Simulation summary

Crystal; System; Theory; Remark; Total spin moment in charge state +3 [Bohr magnetons]; d_min(N–N) across the vacancy, q = +3 [Å]
near-interface Ga vacancy, HfO2 on (0001) GaN; depth 4.2 Å in GaN, interface 2 = N-polar (000-1) GaN meeting HfO2, 4 N nearest neighbours; HSE06; "one site in one model; the defect moves or rebonds away from this site"; 0.00; 1.12